{"compound": "interstitial K in amorphous HfSiO4", "system": "defect charge +1, ensemble average over cells", "method": "DD-PBE0 on r2SCAN geometries", "remark": "not checked against measurements; a learned potential made the glass; a lower path may be missing", "E_m for migration 10 Å away from the lowest-energy site [eV]": 2.81}
{"compound": "interstitial Co in amorphous GeO2", "system": "defect charge 0, ensemble average over cells", "method": "PBEsol on r2SCAN geometries", "remark": "not checked against measurements; a learned potential made the glass; charge or spin leaves the guest in some cells", "E_m for migration 10 Å away from the lowest-energy site [eV]": 2.23}
{"compound": "an extra Pt atom in amorphous HfO2", "system": "charge 0, mean over cells", "method": "HSE06 on r2SCAN geometries", "remark": "not checked against measurements; a learned potential made the glass; a lower path may be missing", "E_m for migration 10 Å away from the lowest-energy site [eV]": 3.14}
{"compound": "extra silver atom in H-free silicon oxycarbide glass containing 9% C", "system": "defect charge +1, ensemble average over cells", "method": "DD-PBE0 on r2SCAN geometries", "remark": "not checked against measurements; the glass is a bond-switching model", "E_m for migration 10 Å away from the lowest-energy site [eV]": 0.55}
{"compound": "an extra Ni atom in amorphous ZrSiO4", "system": "charge 0, mean over cells", "method": "r2SCAN+rVV10 on r2SCAN geometries", "remark": "not checked against measurements; a learned potential made the glass", "E_m for migration 10 Å away from the lowest-energy site [eV]": 1.86}
{"compound": "interstitial Rh in amorphous Al3O3N", "system": "defect charge 0, ensemble average over cells", "method": "PBEsol on r2SCAN geometries", "remark": "not checked against measurements; a learned potential made the glass", "E_m for migration 10 Å away from the lowest-energy site [eV]": 1.77}
{"compound": "Pd dissolved interstitially in amorphous silicon nitride SiN:H with 20% H", "system": "defect charge 0, ensemble average over cells", "method": "DD-PBE0 on r2SCAN geometries", "remark": "not checked against measurements; the glass is a bond-switching model; the guest binds to a flaw of the glass in some cells", "E_m for migration 10 Å away from the lowest-energy site [eV]": 1.30}
{"compound": "extra yttrium atom in H-free silicon oxycarbide glass containing 9% C", "system": "defect charge +1, ensemble average over cells", "method": "r²SCAN", "remark": "not checked against measurements; the glass is a bond-switching model; charge or spin leaves the guest in some cells; an electronic state is unsure; a lower path may be missing", "E_m for migration 10 Å away from the lowest-energy site [eV]": 3.49}
{"compound": "interstitial Mo in amorphous SrTiO3", "system": "defect charge 0, ensemble average over cells", "method": "r2SCAN+rVV10 on r2SCAN geometries", "remark": "not checked against measurements; a learned potential made the glass; an electronic state is unsure; a saddle is unconfirmed", "E_m for migration 10 Å away from the lowest-energy site [eV]": 3.85}
{"compound": "single Rh interstitial in silicon-rich amorphous SiN:H with 13% H content", "system": "defect charge +1, ensemble average over cells", "method": "PBEsol on r2SCAN geometries", "remark": "not checked against measurements; the glass is a bond-switching model; a lower path may be missing; the glass settles at the lowest site, which raises the barrier", "E_m for migration 10 Å away from the lowest-energy site [eV]": 2.93}
{"compound": "an extra Ag atom in porous organosilicate glass (SiCOH) with two methyl groups to three Si", "system": "charge +1, mean over cells", "method": "r2SCAN+rVV10 on r2SCAN geometries", "remark": "not checked against measurements; the glass is a bond-switching model; a lower path may be missing", "E_m for migration 10 Å away from the lowest-energy site [eV]": 0.79}
{"compound": "an extra Rh atom in amorphous GeO2", "system": "charge +1, mean over cells", "method": "DD-PBE0 on r2SCAN geometries", "remark": "not checked against measurements; a learned potential made the glass", "E_m for migration 10 Å away from the lowest-energy site [eV]": 1.21}
{"compound": "interstitial Fe in amorphous Si3N4", "system": "defect charge 0, ensemble average over cells", "method": "r²SCAN", "remark": "not checked against measurements; a learned potential made the glass; charge or spin leaves the guest in some cells; the guest binds to a flaw of the glass in some cells; an electronic state is unsure; a lower path may be missing", "E_m for migration 10 Å away from the lowest-energy site [eV]": 2.93}
{"compound": "interstitial Co atom in organosilicate glass (SiCOH) with one methyl per three Si atoms", "system": "defect charge +1, ensemble average over cells", "method": "HSE06 on r2SCAN geometries", "remark": "not checked against measurements; the glass is a bond-switching model", "E_m for migration 10 Å away from the lowest-energy site [eV]": 0.64}
{"compound": "additional Co atom in phosphosilicate glass (PSG) containing one P atom for every eight Si atoms", "system": "defect charge +1, ensemble average over cells", "method": "r²SCAN", "remark": "not checked against measurements; the glass is a bond-switching model", "E_m for migration 10 Å away from the lowest-energy site [eV]": 1.06}
{"compound": "added Mo atom in a-SiCN:H (H content 21 at.%)", "system": "defect charge 0, ensemble average over cells", "method": "HSE06 on r2SCAN geometries", "remark": "not checked against measurements; the glass is a bond-switching model; the guest binds to a flaw of the glass in some cells; a lower path may be missing; the glass settles at the lowest site, which raises the barrier", "E_m for migration 10 Å away from the lowest-energy site [eV]": 5.69}
{"compound": "interstitial Cs in amorphous Si2N2O", "system": "defect charge +1, ensemble average over cells", "method": "PBEsol on r2SCAN geometries", "remark": "not checked against measurements; a learned potential made the glass; the guest binds to a flaw of the glass in some cells; the glass settles at the lowest site, which raises the barrier; a lower path may be missing", "E_m for migration 10 Å away from the lowest-energy site [eV]": 6.86}
{"compound": "interstitial La in amorphous MgAl2O4", "system": "defect charge +3, ensemble average over cells", "method": "HSE06 on r2SCAN geometries", "remark": "not checked against measurements; a learned potential made the glass; a lower path may be missing", "E_m for migration 10 Å away from the lowest-energy site [eV]": 4.30}
{"compound": "an extra K atom in amorphous CaMgSi2O6", "system": "charge 0, mean over cells", "method": "HSE06 on r2SCAN geometries", "remark": "not checked against measurements; a learned potential made the glass; charge or spin leaves the guest in some cells; an electronic state is unsure; a lower path may be missing", "E_m for migration 10 Å away from the lowest-energy site [eV]": 2.06}
{"compound": "Rh dissolved interstitially in amorphous silicon nitride SiN:H with 20% H", "system": "defect charge 0, ensemble average over cells", "method": "r²SCAN", "remark": "not checked against measurements; the glass is a bond-switching model; a lower path may be missing; the guest binds to a flaw of the glass in some cells", "E_m for migration 10 Å away from the lowest-energy site [eV]": 2.10}
{"compound": "interstitial Ni in amorphous GeSe", "system": "defect charge +1, ensemble average over cells", "method": "r2SCAN+rVV10 on r2SCAN geometries", "remark": "not checked against measurements; a learned potential made the glass; charge or spin leaves the guest in some cells", "E_m for migration 10 Å away from the lowest-energy site [eV]": 1.37}
{"compound": "borosilicate glass with four B for every 15 Si, containing one interstitial Ni atom", "system": "defect charge +1, ensemble average over cells", "method": "PBEsol on r2SCAN geometries", "remark": "not checked against measurements; the glass is a bond-switching model", "E_m for migration 10 Å away from the lowest-energy site [eV]": 0.87}
{"compound": "an extra Sb atom in amorphous AlN", "system": "charge +1, mean over cells", "method": "DD-PBE0 on r2SCAN geometries", "remark": "not checked against measurements; a learned potential made the glass; a lower path may be missing", "E_m for migration 10 Å away from the lowest-energy site [eV]": 5.59}
{"compound": "an extra Ag atom in amorphous SiOₓ with x = 1.5", "system": "charge 0, mean over cells", "method": "DD-PBE0 on r2SCAN geometries", "remark": "not checked against measurements; the glass is a bond-switching model; charge or spin leaves the guest in some cells", "E_m for migration 10 Å away from the lowest-energy site [eV]": 1.16}